Calculated properties

compound & space group & system & theory & remark & result \\
\hline
β-gallium oxide & #12 & Cr substituting for Ga, Ga octahedral site, q=+1, 2 unpaired spins, no phonon scattering by free carriers, 1E20 cm-3, average over directions & r²SCAN + T-matrix and Boltzmann transport & this method missed its lab check on dopants that give free carriers; the defect's scattering is probably a little low; leaves out scattering by the defect's spin or reorientation; the change in the bonds probably reaches beyond the atoms calculated; probably a little high, from the phonon mesh & reduction of the lattice thermal conductivity at 300 K 10 %; added thermal resistivity at 300 K 6.1 m K/kW \\
Au & Fm-3m & P on Au's site & GGA-PBEsol & this method missed its lab check & change in formation energy at a hydrostatic volume change of -1.5% -2 meV; change in formation energy at a hydrostatic volume change of +1.5% -6 meV; change in formation energy at +2% biaxial strain in the (111) plane in the most favourable orientation -50 meV; change in formation energy at -1% strain under uniaxial stress along [100] in the most favourable orientation -4 meV; change in formation energy at +1% strain under uniaxial stress along [100] in the most favourable orientation -7 meV \\
gaseous Rh(NH3)⁻ & - & triplet, in loosely held pieces, anion of: amminerhodium & ωB97X-D3(BJ) & - & zero-point energy 0.955 eV; lowest harmonic wavenumber 70 cm-1; highest harmonic wavenumber 3554 cm-1 \\
zinc blende ZnS with Ca on 25% of the cation sites & - & stress-free, one quasi-random Zn36Ca12S48 cell & HSE06 on r²SCAN+rVV10 geometries & not checked against measurements & energy relative to the wurtzite phase 29.8 meV per formula unit \\
adsorbed WOF4 on the Si-terminated tetragonal-phase WSi2(112) slab with a preadsorbed CH3 coverage of 4.8 nm⁻² & - & surface cell area 1.24 nm² & optB88-vdW//rev-vdW-DF2 & the same calculation in rev-vdW-DF2 missed its lab check on clean surfaces; it binds differently on the clean surface & change in adsorption energy from the clean surface (positive if weaker) 0.19 eV \\
amorphous In-Zn oxide (In:Zn = 1:2) & - & O atom (neighbours Zn at 1.85 Å (which has 3 O), Zn at 1.97 Å (4 O), In at 2.11 Å (5 O), In at 2.46 Å (6 O)), defect-free, quenched sample 7, rearranged to a lower form, 1 eV broadening, energy scale calibrated to ZnO's measured peak & LAK with a full core hole on r²SCAN geometries & such values missed their lab check; a learned potential made the glass & onset of the O K-edge absorption (where the cross-section reaches 0.25 Mb) 531.28 eV; centroid of the O K-edge absorption (over 528 to 548 eV) 538.49 eV; peak energy of the O K-edge absorption (1st of 3 peaks) 532.2 eV; peak energy of the O K-edge absorption (2nd of 3 peaks) 537.5 eV; peak energy of the O K-edge absorption (3rd of 3 peaks) 542.9 eV \\
rutile germanium dioxide & - & defect pair of F substituting for O and a missing O atom, charge 0, spin 1/2, about C2v symmetry, nucleus: O with 3 Ge at 1.85 to 1.87 Å, 1.87 Å from the atom with the most spin, mean of 2 alike & PBEsol on HSE06 geometries & - & isotropic ¹⁷O hyperfine coupling a -50.7 MHz; axial ¹⁷O hyperfine coupling b (A∥ = a + 2b) -7.50 MHz; quadrupole coupling eQVzz/h of ¹⁷O 7.26 MHz; net spin on the atom (in its Voronoi cell) 0.049 electrons \\
wurtzite gallium nitride & - & Ta substituting for Ga, charge +1, spin 1/2, about Cs symmetry, nucleus: Ta with 4 N at 1.98 to 2.05 Å, part of the defect and with the most spin & DD-PBE0 on HSE06 geometries & transition-metal guests' couplings missed their lab check; the orbital term is left out, and may be large; the isotropic part lacks core polarization & axial ¹⁸¹Ta hyperfine coupling b (A∥ = a + 2b) 58.7 MHz \\